{"formula": "HfC contact on BP(001)", "xc": "r2SCAN", "energy per unit interface area [J m⁻²]": 1.42}
{"formula": "Nb2CS2/single-layer GeS contact", "xc": "r2SCAN+rVV10", "rigid work of separation [J m⁻²]": 0.333, "equilibrium interlayer distance d_eq [Å]": 3.111, "work function Φ of the contact [eV]": 5.782, "vacuum level shift on adding the 2D layer [eV]": -0.457}
{"formula": "monolayer SnS2 on RuAl(110)", "xc": "r2SCAN+rVV10", "remark": "the sheet didn't stay whole", "rigid work of separation [J m⁻²]": 5.449, "equilibrium interlayer distance d_eq [Å]": 1.81, "work function Φ of the contact [eV]": 4.852, "vacuum level shift on adding the 2D layer [eV]": 0.946}
{"formula": "I41/amd Sn(100) on P-6m2 GaSe(0001)", "xc": "r2SCAN+rVV10", "shortest film–substrate distance [Å]": 3.64, "interfacial dipole energy [eV]": -0.06}
{"formula": "TiC on GaN(0001)", "xc": "r2SCAN with HSE06 band edges", "remark": "this method failed its lab check", "Schottky barrier Φ_n [eV]": 1.32, "Schottky barrier Φ_p [eV]": 1.84}
{"formula": "LaPd3(111) (Pm-3m)/RbLuO2(0001) (R-3m) interface", "xc": "r2SCAN+rVV10", "shortest film–substrate distance [Å]": 3.43, "interfacial dipole energy [eV]": 2.30}
{"formula": "Y3Si5 contact on InAlAs2(110)", "xc": "r2SCAN", "energy per unit interface area [J m⁻²]": -0.09}
{"formula": "ThNi2(10-11) (P6/mmm)/As2Te3(100) (C2/m) interface", "xc": "r2SCAN+rVV10", "remark": "this method failed a lab check: work of separation", "work of interfacial separation [J m⁻²]": 2.10}
{"formula": "R-3m NaRhO2(10-11) on Cc Ga2S3(010)", "xc": "r2SCAN+rVV10 with HSE06 band edges", "valence band offset ΔE_v (positive if lower in Ga2S3) [eV]": 0.16, "conduction band offset ΔE_c (positive if lower in Ga2S3) [eV]": 0.43}
{"formula": "AlInAs2(100) (P-4m2) [zincblende (110)]/YScO3(001) (Pnma) interface", "xc": "r2SCAN+rVV10", "work of interfacial separation [J m⁻²]": 1.94, "shortest film–substrate distance [Å]": 1.79, "interfacial dipole energy [eV]": 1.45}
{"formula": "1L-WS2/1L-PtTe2", "xc": "r2SCAN+rVV10 with HSE06 band edges", "conduction band offset ΔE_c (positive if lower in PtTe2) [eV]": 0.138}
{"formula": "ZnTe(110) (F-43m)/CdZnTe2(112) (P-4m2) [zincblende (110)] heterostructure", "xc": "r2SCAN+rVV10 with dielectric-dependent hybrid r2SCAN band edges", "remark": "not checked against measurements", "valence band offset ΔE_v (positive if lower in CdZnTe2) [eV]": 0.02, "conduction band offset ΔE_c (positive if lower in CdZnTe2) [eV]": 0.51}
{"formula": "WS2(0001) (P63/mmc)/KO(111) (Cmce) interface", "xc": "r2SCAN+rVV10", "work of interfacial separation [J m⁻²]": 0.32, "shortest film–substrate distance [Å]": 3.09, "interfacial dipole energy [eV]": 2.19}
{"formula": "Pd2Si on Ge(111)", "xc": "r2SCAN", "energy per unit interface area [J m⁻²]": 0.64}
{"formula": "a-SiO2 with a HfZr overlayer", "xc": "r2SCAN", "remark": "a learned potential made the glass", "gate electrode EWF [eV]": 3.527, "vacuum work function of the separated metal slab [eV]": 3.383, "unrelaxed work of adhesion [J m⁻²]": 2.491}
{"formula": "TaAl3 on β-Ga2O3(-201)", "xc": "r2SCAN", "energy per unit interface area [J m⁻²]": -2.33}